crystal	symmetry	method	result
Co2MoGa	Fm-3m	r²SCAN	number of 3d electrons per cobalt atom in filled states 7.8; band center ε_3d − EF of occupied Co states -2.61 eV; number of 4d electrons per molybdenum atom in filled states 5.4; band center ε_4d − EF of occupied Mo states -3.28 eV; number of 4s electrons per gallium atom in filled states 1.1; band center ε_4s − EF of occupied Ga states -8.27 eV
AlI3Cl4	Pmn21	r2SCAN+rVV10	number of 3p electrons per aluminum atom in filled states 1.5; number of 5p electrons per iodine atom in filled states 4.8; band center ε_5p − E_VBM of occupied I states -2.07 eV; number of 3p electrons per chlorine atom in filled states 5.5; band center ε_3p − E_VBM of occupied Cl states -2.15 eV
La2HfCo intermetallic	Pnma	r²SCAN	number of 5d electrons per lanthanum atom in filled states 2.4; band center ε_5d − EF of occupied La states -1.52 eV; number of 4f electrons per lanthanum atom in filled states 0.2; band center ε_4f − EF of occupied La states -1.17 eV; number of 5d electrons per hafnium atom in filled states 2.7; band center ε_5d − EF of occupied Hf states -1.54 eV
MgRhPtIn intermetallic	F-43m	r²SCAN	number of 4d electrons per rhodium atom in filled states 8.7; band center ε_4d − EF of occupied Rh states -2.40 eV; number of 5d electrons per platinum atom in filled states 9.2; band center ε_5d − EF of occupied Pt states -3.76 eV; number of 5s electrons per indium atom in filled states 1.2; band center ε_5s − EF of occupied In states -6.98 eV
V2IrC	R3m	r²SCAN	number of 3d electrons per vanadium atom in filled states 3.9; band center ε_3d − EF of occupied V states -2.82 eV; number of 5d electrons per iridium atom in filled states 7.8; band center ε_5d − EF of occupied Ir states -3.39 eV; number of 2p electrons per carbon atom in filled states 3.3; band center ε_2p − EF of occupied C states -4.74 eV
Mg11Cu4In9 intermetallic	Cmmm	r²SCAN	number of 3d electrons per copper atom in filled states 9.8; band center ε_3d − EF of occupied Cu states -3.43 eV; number of 5s electrons per indium atom in filled states 1.5; band center ε_5s − EF of occupied In states -5.59 eV; number of 5p electrons per indium atom in filled states 2.9; band center ε_5p − EF of occupied In states -3.00 eV
BiTaTe2 (bismuth tantalum telluride)	P1	r2SCAN+rVV10	number of 6s electrons per bismuth atom in filled states 1.9; band center ε_6s − EF of occupied Bi states -10.93 eV; number of 6p electrons per bismuth atom in filled states 2.9; band center ε_6p − EF of occupied Bi states -2.65 eV; number of 5d electrons per tantalum atom in filled states 4.2; band center ε_5d − EF of occupied Ta states -2.59 eV
HfZr2Fe2Pd2As4	Pm	r²SCAN	number of 4d electrons per palladium atom in filled states 9.2; band center ε_4d − EF of occupied Pd states -3.66 eV; number of 4s electrons per arsenic atom in filled states 1.6; band center ε_4s − EF of occupied As states -12.08 eV; number of 4p electrons per arsenic atom in filled states 3.8; band center ε_4p − EF of occupied As states -4.14 eV
Ba2Am(BO3)2	C2/m	r²SCAN	number of 5p electrons per barium atom in filled states 5.9; band center ε_5p − EF of occupied Ba states -14.66 eV; number of 6d electrons per americium atom in filled states 1.0; band center ε_6d − EF of occupied Am states -6.60 eV; number of 5f electrons per americium atom in filled states 6.9; band center ε_5f − EF of occupied Am states -0.40 eV
K3Ce2NpN6 (potassium cerium neptunium nitride)	C2/m	r²SCAN	number of 3p electrons per potassium atom in filled states 6.0; band center ε_3p − E_VBM of occupied K states -14.04 eV; number of 5d electrons per cerium atom in filled states 1.7; band center ε_5d − E_VBM of occupied Ce states -2.11 eV; number of 4f electrons per cerium atom in filled states 1.0; band center ε_4f − E_VBM of occupied Ce states -0.83 eV
C9H11BrN2O3	P-1	r2SCAN+rVV10	number of 2p electrons per nitrogen atom in filled states 3.3; band center ε_2p − E_VBM of occupied N states -5.60 eV; number of 4p electrons per bromine atom in filled states 5.0; band center ε_4p − E_VBM of occupied Br states -2.82 eV
Ca5Pd2Ag intermetallic	I4/mcm	r²SCAN	number of 4d electrons per palladium atom in filled states 9.7; band center ε_4d − EF of occupied Pd states -2.99 eV; number of 4d electrons per silver atom in filled states 9.9; band center ε_4d − EF of occupied Ag states -4.88 eV
Sr3Au6Sn5	Pmmn	r²SCAN	number of 5d electrons per gold atom in filled states 9.7; band center ε_5d − EF of occupied Au states -4.86 eV; number of 5s electrons per tin atom in filled states 1.7; band center ε_5s − EF of occupied Sn states -7.41 eV; number of 5p electrons per tin atom in filled states 3.2; band center ε_5p − EF of occupied Sn states -2.91 eV
Y3Pd12Ga intermetallic	P4/mmm	r²SCAN	number of 4d electrons per yttrium atom in filled states 2.0; band center ε_4d − EF of occupied Y states -2.76 eV; number of 4d electrons per palladium atom in filled states 9.3; band center ε_4d − EF of occupied Pd states -2.59 eV; number of 4s electrons per gallium atom in filled states 1.3; band center ε_4s − EF of occupied Ga states -6.18 eV
Rb3KZn2F9 (rubidium potassium zinc fluoride)	P-3m1	r²SCAN	number of 2p electrons per fluorine atom in filled states 5.8; band center ε_2p − EF of occupied F states -1.89 eV
WFe4Pt intermetallic	F-43m	r²SCAN	number of 5d electrons per tungsten atom in filled states 5.0; band center ε_5d − EF of occupied W states -2.99 eV; number of 3d electrons per iron atom in filled states 6.8; band center ε_3d − EF of occupied Fe states -2.71 eV; number of 5d electrons per platinum atom in filled states 8.9; band center ε_5d − EF of occupied Pt states -4.02 eV
CsYHgF6 (cesium yttrium mercury fluoride)	Imma	r²SCAN	number of 5p electrons per cesium atom in filled states 6.0; band center ε_5p − E_VBM of occupied Cs states -6.21 eV; number of 4d electrons per yttrium atom in filled states 1.0; band center ε_4d − E_VBM of occupied Y states -3.21 eV; number of 5d electrons per mercury atom in filled states 9.9; band center ε_5d − E_VBM of occupied Hg states -3.78 eV
Y2RhAs (yttrium rhodium arsenide)	Amm2	r²SCAN	number of 4p electrons per arsenic atom in filled states 3.9; band center ε_4p − EF of occupied As states -3.09 eV
KSrBe2(BO3)2F	P63/m	r²SCAN	number of 2p electrons per fluorine atom in filled states 5.6; band center ε_2p − E_VBM of occupied F states -4.00 eV
Sc3Rh2In4	P-6	r²SCAN	number of 5p electrons per indium atom in filled states 2.3; band center ε_5p − EF of occupied In states -2.78 eV
TiRhBi	F-43m	r²SCAN	number of 3d electrons per titanium atom in filled states 2.8; band center ε_3d − E_VBM of occupied Ti states -1.65 eV; number of 4d electrons per rhodium atom in filled states 8.4; band center ε_4d − E_VBM of occupied Rh states -2.82 eV; number of 6s electrons per bismuth atom in filled states 1.6; band center ε_6s − E_VBM of occupied Bi states -11.51 eV
(NH4)4(UO2)2(C2O4)3(SCN)2·2H2O	P-1	r2SCAN+rVV10	number of 3p electrons per sulfur atom in filled states 4.2; band center ε_3p − E_VBM of occupied S states -1.42 eV
ThCr2Si2-type BaPd2As2	I4/mmm	r²SCAN	number of 5p electrons per barium atom in filled states 6.0; band center ε_5p − EF of occupied Ba states -13.26 eV; number of 4d electrons per palladium atom in filled states 9.3; band center ε_4d − EF of occupied Pd states -3.05 eV; number of 4s electrons per arsenic atom in filled states 1.7; band center ε_4s − EF of occupied As states -11.17 eV
NiAuSi2 (nickel gold silicide)	P-3m1	r²SCAN	number of 3d electrons per nickel atom in filled states 8.9; band center ε_3d − EF of occupied Ni states -3.07 eV; number of 5d electrons per gold atom in filled states 9.5; band center ε_5d − EF of occupied Au states -5.41 eV; number of 3p electrons per silicon atom in filled states 2.9; band center ε_3p − EF of occupied Si states -4.28 eV
Cs6MoP4	P63mc	r2SCAN+rVV10	number of 5p electrons per cesium atom in filled states 5.9; band center ε_5p − E_VBM of occupied Cs states -9.78 eV; number of 4d electrons per molybdenum atom in filled states 5.1; number of 3p electrons per phosphorus atom in filled states 4.3; band center ε_3p − E_VBM of occupied P states -1.52 eV
Y2MgPt4Al3 intermetallic	P-4m2	r²SCAN	number of 4d electrons per yttrium atom in filled states 2.0; band center ε_4d − EF of occupied Y states -2.75 eV; number of 5d electrons per platinum atom in filled states 9.1; band center ε_5d − EF of occupied Pt states -3.98 eV; number of 3p electrons per aluminum atom in filled states 2.4; band center ε_3p − EF of occupied Al states -3.48 eV
C20H14F4I2N4O2	P-1	r2SCAN+rVV10	number of 2p electrons per nitrogen atom in filled states 3.6; band center ε_2p − E_VBM of occupied N states -4.52 eV; number of 5p electrons per iodine atom in filled states 4.8; band center ε_5p − E_VBM of occupied I states -1.63 eV; number of 2p electrons per fluorine atom in filled states 5.2; band center ε_2p − E_VBM of occupied F states -6.28 eV
C12H7BrN2O2S	P-1	r2SCAN+rVV10	number of 2p electrons per nitrogen atom in filled states 3.4; band center ε_2p − E_VBM of occupied N states -4.43 eV; number of 3p electrons per sulfur atom in filled states 3.7; band center ε_3p − E_VBM of occupied S states -3.37 eV; number of 4p electrons per bromine atom in filled states 4.9; band center ε_4p − E_VBM of occupied Br states -2.39 eV
La3Y4Ag	P4/mmm	r²SCAN	number of 4d electrons per silver atom in filled states 9.7; band center ε_4d − EF of occupied Ag states -5.18 eV
Tl4PbBr6 (thallium lead bromide)	R-3c	r2SCAN+rVV10	number of 4p electrons per bromine atom in filled states 5.4; band center ε_4p − E_VBM of occupied Br states -1.76 eV
NaCuHfTeSe2	Cmcm	r²SCAN	number of 3d electrons per copper atom in filled states 9.7; band center ε_3d − E_VBM of occupied Cu states -3.19 eV; number of 5d electrons per hafnium atom in filled states 2.7; number of 5s electrons per tellurium atom in filled states 1.8; band center ε_5s − E_VBM of occupied Te states -12.02 eV; number of 5p electrons per tellurium atom in filled states 4.7
Mg4Pt2AlGe (magnesium platinum aluminum germanide)	P-6m2	r²SCAN	number of 5d electrons per platinum atom in filled states 9.2; band center ε_5d − EF of occupied Pt states -4.16 eV; number of 3p electrons per aluminum atom in filled states 3.0; band center ε_3p − EF of occupied Al states -3.15 eV; number of 4s electrons per germanium atom in filled states 1.6; band center ε_4s − EF of occupied Ge states -9.28 eV